Simulation summary

| crystal | system | functional | remark | Si 2p core-level shift relative to the mean binding energy inside defect-free 4H-SiC [eV] | Si 2p ΔBE (initial-state part, ref. mean BE inside 4H-SiC without the defect) [eV] | total minus initial-state Si 2p core-level shift, both referenced to the mean line inside defect-free 4H-SiC [eV] |
|---|---|---|---|---|---|---|
| polar-face SiO<sub>2</sub>/4H-SiC interface model 3 | Si atom (bonded to 1 H at 1.81 Å and 3 C at 1.84 to 1.86 Å; bonded to the added H; 5.9 Å into the 4H-SiC from the interface at the Si face (0001) of 4H-SiC) at interstitial H (charge +1; 4.5 Å into the 4H-SiC from the interface at the Si face (0001) of 4H-SiC) in a stack | PBEsol ΔSCF on HSE06 geometries | atoms' shifts narrowly missed their lab check; one small model of the interface; the frozen core made Si's shifts 12% too large in test molecules | 0.97 | 1.03 | -0.06 |